First-principles data

crystal & space group & case & theory & remark & result \\
\hline
clean CoSi₂(111) surface with Si–Co–Si trilayer termination & - & Cl atom (in Cl2W; bonded to W) of reacted WCl5 (split into Cl2W (on Co and Si), 2 × Cl (on Si) and Cl (on Co and Si)), coverage 0.91 per nm² & RPBE ΔSCF on r2SCAN+rVV10 geometries & not checked against measurements; other products may be lower & core-level Cl 2p3/2 binding-energy shift (relative to Cl bonded to H in gaseous HCl, after adding the adsorbate-free surface's work function) -4.29 eV \\
am-InGaZnO₄ & - & Ga atom (neighbours O at 1.84, 1.86, 1.88 and 1.88 Å; nearest metal In at 2.93 Å; 2.84 Å from the defect) at interstitial H (charge +1; as a hydroxyl; nearest metals Ga at 2.5 Å, Zn at 2.5 Å, Zn at 2.7 Å, Ga at 2.7 Å and Ga at 2.8 Å) & LAK ΔSCF on r2SCAN geometries & not checked against measurements; a learned potential made the glass; includes a lasting rearrangement of the glass; without the cell's charged background, about 0.2 eV higher per unit of positive charge & core-level Ga 2p binding-energy shift (relative to its element's mean in the defect-free film) 0.60 eV \\
gas-phase dissociative electron attachment e⁻ + GeH2(NMe2) → GeH(NMe2)⁻ + H & - & - & r2SCAN-D4//ωB97X-D3(BJ) & not checked against measurements & thermochemical threshold energy at 0 K 1.42 eV \\
MgO & Fm-3m & P on Mg's site, charge +1, no free-carrier scattering, 1e20 defects/cm³ & PBEsol (partly with r2SCAN force constants) + T-matrix and Boltzmann transport & the same calculation in r2SCAN missed its lab check on dopants that give free carriers; the defect's scattering is probably a little low & mean phonon-defect scattering rate (2 THz) 0.61 ns⁻¹; mean phonon-defect scattering rate (3 THz) 3.1 ns⁻¹; mean phonon-defect scattering rate (4 THz) 10 ns⁻¹; mean phonon-defect scattering rate (6 THz) 110 ns⁻¹; mean phonon-defect scattering rate (8 THz) 140 ns⁻¹; mean phonon-defect scattering rate (12 THz) 170 ns⁻¹ \\
free-standing monolayer 1H-MoS₂ with a 21.8°, S-S-bonded 5-7 tilt boundary and one adsorbed Pd atom & - & where it lands, in a periodic sheet of 120 atoms & r2SCAN+rVV10 & the cell has a second, opposite boundary; the spin state depends on the k-mesh & highest filled level relative to the vacuum (on the atom's side) -5.50 eV; lowest empty level relative to the vacuum (on the atom's side) -5.44 eV \\
aqueous [WF7(OH)]²⁻ & - & dodecahedral, singlet & ωB97M-V/SMD//B3LYP-D4 with no outer waters & - & lowest Wiberg bond order from W to F 0.54; highest Wiberg bond order from W to F 0.63; Wiberg bond order from W to hydroxide 0.87 \\
Cl in bcc Mo (at the Σ7 (321)[1̄11] STGB) & - & interstitial, 5.38 solute atoms per nm² & LAK + Landauer transport & the same calculation in r2SCAN missed its lab check on pure metals' clean boundaries; the solute changed the boundary's structure; may not be converged & specific resistance added to the clean boundary's 0.391 fΩ m²; specific resistance 1.19 fΩ m²; mean electron reflection probability 57.8 %; Landauer conductance per area 0.4841 ×10¹⁵ S/m² \\
diamond cubic Si & - & iridium interstitial defect, net spin 1 μB at charge 0 and 0 μB at charge -1 & hybrid DFT (HSE06) & such barriers missed their lab check, and real ones can be far lower & classical capture barrier from the configuration-coordinate curves (electron capture at charge 0) 0.28 eV; Marcus capture barrier (electron capture at charge 0) 0.13 eV; Marcus capture barrier (hole capture at charge -1) 0.25 eV \\
a-InGaZnO (In:Ga:Zn = 1:1:2) & - & Ga atom (bonded to 4 O at 1.82 to 1.84 Å), defect-free, quenched sample 4 & r2SCAN with semicore states & such values missed their lab check; a learned potential made the glass; the sign means little, as η is near 1 & quadrupole coupling C_Q of ⁷¹Ga 7.7 MHz \\
H₂O₂ adsorbed on hydroxylated wurtzite ZnO(101̄0), with 3.0 terminal OH, 3.0 bridging OH and 3.0 H₂O per nm² & - & coverage 0.75 per nm², intact & r2SCAN+rVV10 & not checked against measurements & adsorption energy (negative if bound) -0.91 eV \\
RhCl(CO)₂* dissociation into RhCl(CO)* and CO* on Si-precovered Rh(111) (9.9 Si/nm²) & - & 1.01 nm² cell & r2SCAN+rVV10//rev-vdW-DF2 & the same calculation in rev-vdW-DF2 missed its lab check on clean surfaces' barriers; a pose with a barely broken bond is lower; an adsorbed state may be short-lived; it may split as it lands; the slab's lower magnetic state isn't used & activation barrier from the adsorbed reactant 0.52 eV \\
a shorted capacitor of polar (Pca21) Hf0.5Zr0.5O2 (001) between W(110) electrodes & - & 8 cation planes thick, ordered alloy, bcc W strained to fit the film, abrupt single-domain model, polarization counted from cubic fluorite, with Y in place of all the outermost cations and 1/2 O removed for each outermost cation at its top interface, polarized away from the top interface & LDA on r2SCAN+rVV10 geometries & the same calculation in HSE06 missed its lab check & electron barrier (interface that the polarization points away from) 2.21 eV; electron barrier (interface that the polarization points toward) 1.60 eV; hole barrier (interface that the polarization points away from) 1.79 eV; hole barrier (interface that the polarization points toward) 2.39 eV \\
Mo substituting for Ta in amorphous Ta₅₀Si₂₀N₃₀ & - & mean over sites & RPBE on r2SCAN geometries & not checked against measurements; a learned potential made the glass; the electronic state varies in some hops; sites were chosen for an easy hop of the host's atom & barrier to hop into a neighbouring Ta vacancy 1.65 eV; activation energy of the vacancy hop relative to Ta's own (barrier difference less binding) -0.08 eV \\
a-InGaZnO (In:Ga:Zn = 2:2:1) & - & Ga atom (bonded to 4 O; 3.85 Å from the defect) at interstitial H (charge -1; as H on metal; nearest metals In at 1.7 Å, Ga at 2.5 Å, Ga at 2.6 Å, Ga at 3.3 Å and Ga at 3.3 Å) & DFT (r2SCAN) & not checked against measurements; a learned potential made the glass; the structure isn't a minimum in HSE06; usually not the lowest form at this charge; without the cell's charged background, about 0.2 eV higher per unit of positive charge; with the core hole its sign may differ & initial-state Ga 1s binding-energy shift (relative to its element's mean in the defect-free film) 0.07 eV; initial-state Ga 1s binding-energy shift (relative to the same atom without the defect) -0.01 eV \\
wurtzite AlN with B replacing Al at the 180° domain wall on (101̄0) & - & the zigzag inversion boundary IDB*, at +4% biaxial strain across the polar axis, charge 0, one defect per 94 Å² of wall & HSE06 on r2SCAN+rVV10 geometries & not checked against measurements & binding energy to the wall (positive if they attract) 0.061 eV; size of its energy difference between the two domains 0.000 eV \\
α-quartz SiO2 & P3221 & Ga on Si's site next to N on O's site, charge +1, spin 1/2, about C1 symmetry, nucleus: O with 2 Si at 1.58 to 1.61 Å, 3.55 Å from the atom with the most spin & hybrid DFT (HSE06) & - & principal ¹⁷O hyperfine value (smallest in size) 0.46 MHz; principal ¹⁷O hyperfine value (middle in size) 0.51 MHz; principal ¹⁷O hyperfine value (largest in size) -5.10 MHz; core-polarization part of the isotropic ¹⁷O hyperfine coupling 1.31 MHz \\
aqueous cleavage of the Si-H bond of Si(SiH3)3-H (a cluster model of silicon) by HO2⁻ (keeping its O-O bond) & - & 3 further explicit waters, etchant at 1 mol/L, associative path & LC-ωPBE-D3(BJ)/SMD//B3LYP-D4 & this method missed its lab check; the change with temperature is unreliable & log10 of the Eyring rate per bond in s⁻¹ (80 °C, 1 mol/L of etchant) -1.7 \\
TiCl4 adsorbed on bare Ru(10-10) & - & coverage 1.09 per nm², intact & rev-vdW-DF2 & - & shortest bond from adsorbate Ti to surface Ru 2.54 Å \\
gaseous ZrFCl2⁻ & - & singlet, anion of: dichlorofluorozirconium & ωB97X-D3(BJ) & a ground state's spin is unsure & Hirshfeld charge on the Zr atom 0.02 e; Hirshfeld charge on the F atom -0.32 e; Hirshfeld charge on each Cl atom -0.35 e \\
slab model of the orthorhombic Pca21 Hf₀.₅Zr₀.₅O₂ (011) surface (free-standing, 8 cation layers) & - & polar axis c, Hf and Zr in alternate planes, in-plane lattice relaxed, with areas as cut, bare, faces named by its polarization as cut & HSE06 on r2SCAN+rVV10 geometries & not checked against measurements; the film left that phase as it relaxed, and what it became depends on the search & excess energy per surface area (mean of both faces, relative to the crystal) 0.910 J/m²; energy relative to the bulk monoclinic (P21/c) phase 332.5 meV per cation; vacuum level at the polarization's positive face minus that at its negative face 0.00 eV \\
gas-phase formation of Nb(SiCl₃)Cl₄ and HCl from NbCl₅ and SiHCl₃ by silylation & - & - & ωB97M-V//ωB97X-D3(BJ) & not checked against measurements & reaction enthalpy at 298 K 89.5 kJ/mol; Gibbs energy of reaction at 100 °C and 1 bar 96.3 kJ/mol; Gibbs energy of reaction at 200 °C and 1 bar 98.7 kJ/mol; Gibbs energy of reaction at 300 °C and 1 bar 101.1 kJ/mol; Gibbs energy of reaction at 400 °C and 1 bar 103.5 kJ/mol \\
layered hexagonal (held flat) AlN with B on 8.33% of the cation sites & - & clamped to the wurtzite phase's (0001) plane at -1% biaxial strain, one quasi-random Al44B4N48 cell & r2SCAN+rVV10 & the same calculation in HSE06 missed its lab check & computed band gap (counting any defect levels) 4.32 eV \\
reaction Rh(acac)3(g) + 5 AlH(CH3)2(g) → RhAl(s) + 4 AlH2(CH3)(g) + 3 CH2CCHCCH(g) + 3 HCHO(g) + 3 CO(g) + 9 H2(g) & - & acac: acetylacetonate & r2SCAN+rVV10//rev-vdW-DF2 & this method missed its lab check, putting depositions too far uphill & electronic reaction energy 24.31 eV; reaction free energy with each gas at 1 bar (200 °C) 10.72 eV; reaction free energy with each gas at 1 bar (300 °C) 8.46 eV; reaction free energy with each gas at 1 bar (400 °C) 6.20 eV \\
amorphous Ga-Zn oxide (Ga:Zn = 1:5) & - & O atom (neighbours Ga at 1.79 Å (which has 3 O), Zn at 1.93 Å (4 O), Zn at 2.04 Å (4 O); 2.87 Å from the defect) at an O vacancy (charge +1; the missing O was bonded to 1 Ga and 2 Zn; nearest metals Ga at 1.8 Å, Zn at 1.9 Å, Zn at 2.0 Å, Zn at 3.2 Å and Ga at 3.2 Å) & HSE06 on r2SCAN geometries & a learned potential made the glass; this form is never the stable one in HSE06 & net s spin on the atom (in its PAW sphere) 0.003 electrons; net p spin on the atom (in its PAW sphere) 0.062 electrons \\